Simulation summary

compound; symmetry; system; functional; remark; result
Cs2PtGe2; #15; NSP calculation; r²SCAN+rVV10; -; E_f -0.28 eV/atom
MgZnO2; #123; H(i) defect; the study of a defect (r²SCAN, against HSE06's band edges); -; formation energy of the defect with the Fermi level at mid-gap, under growth conditions that favour it 1.60 eV
Li4Mg24Zn8Hf3O40; #1; -; r²SCAN; -; B_0 158 GPa
NdAgTi2O6; Pmc21; Al on Ti's site; the study of a defect (r²SCAN, against HSE06's band edges); -; formation energy of the defect with the Fermi level at mid-gap, under growth conditions that favour it 0.06 eV
Hf2Nb2C3As2; R-3m; -; r²SCAN; -; B_0 197 GPa
TiMnGe; #62; -; r²SCAN; -; mean atomic volume 15.1 Å^3/atom
Ba31CaTi7SiN32; #1; (100) slab; r²SCAN; may be polar; surface energy σ 0.62 J m⁻²
Ti5Te8; R3; -; GGA-PBEsol; -; mean atomic volume 24.3 Å^3/atom
TlSe-type TlInS2; I4/mcm; -; HSE; -; magnetic moment 0.00 μB per atom
Sc3Al; #194; -; r²SCAN; -; E_f -0.29 eV/atom
Sr13Nb4O23; #5; O(i) defect; r²SCAN; -; "O binding energy (one added atom) 0.63 eV; ΔV on adding one O atom 1.3 Å3; change in the cell's net magnetic moment due to a single oxygen interstitial 0.00 μ_B"
C16H17O2N; #4; (100) slab; r²SCAN+D4; -; surface energy σ 0.12 J m⁻²
ReAlSi; P4/nmm; -; r²SCAN; -; magnetic moment 0.00 μB per atom
Gd3Ni2B2N3; #139; V(N)^{0} defect, N-rich chemical potentials; r²SCAN; -; formation energy E_f 3.51 eV
HgBeF4; #14; -; r²SCAN; -; magnetic moment 0.00 μB per atom
Sr5N3; #12; -; r²SCAN+rVV10; the magnetic order is undecided; "maximum local magnetic moment 0.07 μ_B; μ_0M_s 0.03 T; absolute spin polarisation at the Fermi level 1 %"